DFT results

When niobium substituting for tungsten in tetragonal MoWO6 (space group P4mm, tetragonal) (substitution level 1/4) is calculated with BLYP (remark: doubtful: it includes the strain energy of another functional's geometry), the substitution energy is -0.1 eV. We ran PBEsol on In substituting for Ge (4-fold site) in gamma-Ge3N4 (space group Fd-3m) (1 in 12) (remark: doubtful: it includes the strain energy of another functional's geometry) and found that its substitution energy is 2.1 eV. When Ga substituting for Zn (site 2 of 5) in Zn5STe4 (space group R3m) (1 in 20) is calculated with r2SCAN, the substitution energy is 1.0 eV. We ran r2SCAN on zinc substituting for manganese (site 1 of 2) in monoclinic Mn2SrO4 (space group C2/c, monoclinic) (substitution level 1/8) (remark: doubtful: it includes the strain energy of another functional's geometry) and found that its substitution energy is 3.1 eV. We ran LDA on Zn substituting for Al in In3BiAlSb3 (space group R3m) (1 in 4) (remark: doubtful: it includes the strain energy of another functional's geometry) and found that its substitution energy is 0.7 eV. When Sn substituting for Ga (site 2 of 2) in InGa2AlAs4 (space group P1) (1 in 8) is calculated with PBEsol (remark: doubtful: it includes the strain energy of another functional's geometry), the substitution energy is 1.2 eV. When Sn substituting for Ti (next to 3 C and 3 N) in Ti3CN2 (space group P-3m1) (1 in 12) is calculated with TPSS (remark: doubtful: it includes the strain energy of another functional's geometry), the substitution energy is 6.2 eV. We ran PBEsol on boron substituting for silicon in rhombohedral Ge7Si (space group R3, rhombohedral) (substitution level 1/4) and found that its substitution energy is 0.6 eV.